First-principles data

When Nb2S8WZr (P3m1) is calculated with HSE06+D3(BJ), the formation energy is -1.24 eV/atom. When BaPtSi3 (I4mm) is calculated with SevenNet-0 (machine-learned potential), the formation energy is -0.64 eV/atom. We ran DFT (LDA) on Cd2O3Zn (Cc) and found that its formation energy is -1.26 eV/atom. When La2AlGe (Amm2) is calculated with DFT-r2SCAN, the formation energy is -0.74 eV/atom. When Br3CsIn (Fm-3m) is calculated with DFT-r2SCAN, the formation energy is -1.54 eV/atom. We ran DFT-HSE06 on ordered Ba0.5Ca0.5N6 (Pm) (remark: doubtful: two programs disagree under PBEsol) and found that its formation energy is -0.05 eV/atom. We ran RPA@r2SCAN on Cr4MoSc (F-43m) and found that its formation energy is 0.03 eV/atom. When InGa3NAs3 (Pm) is calculated with MACE-MPA-0 (machine-learned potential), the formation energy is -0.18 eV/atom. We ran DFT-r2SCAN on VCuAu2 (I-4m2) (remark: not the ground state) and found that its formation energy is 0.00 eV/atom. When Cl4Ir4OS3 (P3m1) is calculated with DFT (LDA), the formation energy is -0.53 eV/atom. When O6SeSnSr (P312) is calculated with DFT (LDA) (remark: doubtful: it includes the strain energy of another functional's geometry), the formation energy is -1.94 eV/atom. When BiLu2O8Sb (C2) is calculated with SevenNet-l3i5 (machine-learned potential), the formation energy is -2.20 eV/atom. We ran optB88-vdW on AsB2Ga2N2Sb (Cm) (remark: doubtful: it includes the strain energy of another functional's geometry) and found that its formation energy is -0.06 eV/atom. We ran DFT-r2SCAN on AgCdGeNaO4 (I-4) and found that its formation energy is -1.39 eV/atom. We ran DFT-r2SCAN on IrLiNiZr (F-43m) and found that its formation energy is -0.45 eV/atom. We ran DFT-PBEsol on Ba2ZrSnO6 (I4/m) and found that its formation energy is -2.91 eV/atom. When KMgP (P4/nmm) is calculated with AM05, the formation energy is -0.66 eV/atom. When As3B2In4Sb3 (P3m1) is calculated with r2SCAN+SOC, the formation energy is 0.24 eV/atom. When SrCaLa4In2N2 (I4/mmm) is calculated with DFT (LDA) (remark: doubtful: it includes the strain energy of another functional's geometry), the formation energy is -0.92 eV/atom. We ran DFT-PBEsol on InGa2BP4 (R3m) and found that its formation energy is -0.12 eV/atom. When Ba2CoCu2O2Se2 (I4/mmm) is calculated with DFT-PBEsol, the formation energy is -1.31 eV/atom. We ran DFT-PBEsol on AsNaZn (P-6m2) and found that its formation energy is -0.34 eV/atom. When AuMoNb2 (Fm-3m) is calculated with MACE-MPA-0 (machine-learned potential), the formation energy is 0.07 eV/atom. We ran DFT-PBEsol on AsGaInN (R3m) and found that its formation energy is 0.03 eV/atom.